DFT results

[DFT-PBEsol] RaRhF6(11-20) [R-3m, No. 166], 11.4 Å thick film: DOS within ~0.2 eV of E_F = 0.904 states/eV per atom, spin polarization P close to the Fermi level = -96.92 %, highest spin magnetic moment among all atomic sites = 0.623 μ_B
[DFT-r2SCAN] LaRhIn(10-10) [P-62m, No. 189], 6.5 Å thick film: DOS within ~0.2 eV of E_F = 0.640 states/eV per atom
[optB88-vdW] TiWN2(11-20) [P3m1, No. 156], 7.6 Å thick film: DOS within ~0.2 eV of E_F = 0.472 states/eV per atom
[r2SCAN+SOC] HfZr2TiN4(11-20) [P-6m2, No. 187], 4.6 Å thick film: DOS within ~0.2 eV of E_F = 0.619 states/eV per atom
[r2SCAN+rVV10] TiSe2 [P63/mmc], sheet, 2 layers: DOS within ~0.2 eV of E_F = 0.384 states/eV per atom
[DFT-HSE06] WRu5Al4(110) [P4/mmm, No. 123], 8.4 Å thick film: DOS within ~0.2 eV of E_F = 0.508 states/eV per atom
[DFT-r2SCAN] Ag2GaS3(010) [Cc, No. 9], 17.9 Å thick film: DOS within ~0.2 eV of E_F = 0.635 states/eV per atom
[DFT-HSE06] Ti3MoRh2 [P4/mmm, No. 123]: DOS within ~0.2 eV of E_F = 0.456 states/eV per atom
[DFT-PBEsol] Pt2NiZn(100) [I4/mmm, No. 139], 9.7 Å thick film: DOS within ~0.2 eV of E_F = 0.936 states/eV per atom, spin polarization P close to the Fermi level = -55.88 %, highest spin magnetic moment among all atomic sites = 0.740 μ_B
[DFT-HSE06] HfZrN [P3m1]: DOS within ~0.2 eV of E_F = 0.595 states/eV per atom, mean carrier speed at the Fermi energy = 3.761 10⁵ m/s
[DFT (LDA)] Au2Cu8Ge, (100) film, around 13 Å in thickness, indices relative to the ordered structure's axes: DOS within ~0.2 eV of E_F = 0.333 states/eV per atom
[DFT-HSE06] TiVO4 [Pmma], (100) surface, 7.6 Å film (remark: doubtful: the run may have ended in a false, metastable or unconverged electronic or spin state): DOS within ~0.2 eV of E_F = 0.078 states/eV per atom, highest spin magnetic moment among all atomic sites = 1.207 μ_B